With B3LYP, we obtain for the Cl_O defect in double perovskite Ba2MgMoO6 (1-in-24 replacement) a calculated HOMO-LUMO gap of 0.000 eV. With DD-r²SCANH, we obtain for the Au_Si defect in akimotoite (magnesium metasilicate) (doped with 25% gold) a calculated HOMO-LUMO gap of 3.925 eV, a M_tot per cell of 1 μB and a maximum spin magnetic moment on a single atom of 0.417 μB. Calculations on the V_Pd[0] defect (next to 4 La and 8 Pd) in LaPd6In (space group P4/mmm, no. 123) (32 atoms per supercell) with HSE06 yield a calculated HOMO-LUMO gap of 0.000 eV. With HSE06, we obtain for a freestanding sheet of AuSb2S2 a calculated HOMO-LUMO gap of 0.000 eV. Calculations on copper metasilicate (space group Pmma, no. 51) with evGW0@r²SCAN (remark: not the ground state) yield a calculated HOMO-LUMO gap of 5.671 eV. With PBEsol, we obtain for In8PAs3Sb4 (space group R3m, no. 160) a calculated HOMO-LUMO gap of 0.000 eV. Calculations on a neutral Li-on-La antisite in LiLa2RuO6 (space group P21/c) (40-atom cell) with HISS (remark: not the ground state) yield a calculated HOMO-LUMO gap of 0.749 eV, a M_tot per cell of 10 μB and a maximum spin magnetic moment on a single atom of 1.905 μB. Calculations on the In_Ca defect in SrCaGe (space group P4/nmm, no. 129) (1-in-8 replacement) with rSCAN yield a calculated HOMO-LUMO gap of 0.000 eV. Calculations on the Te_Se defect (6-fold site) in tetraarsenic triselenide (space group R-3m, no. 166) (1-in-21 replacement) with HSE06+D3(BJ) (remark: doubtful: the k-points may have missed a band edge, or a crossing of bands) yield a calculated HOMO-LUMO gap of 0.079 eV. Calculations on the As_Ge defect (site 3 of 3) in Sn3Ge3Si8 (space group R3m, no. 160) (1-in-9 replacement) with HSE06 yield a calculated HOMO-LUMO gap of 0.000 eV. With PBEsol, we obtain for a neutral Sc vacancy in BaScAsO5 (space group C2/c) (32-atom cell) a calculated HOMO-LUMO gap of 0.000 eV. With mBEEF, we obtain for the Co_Cu defect in Sc6Cu2O (space group P2_1/c, no. 14) (1-in-8 replacement) a calculated HOMO-LUMO gap of 0.000 eV.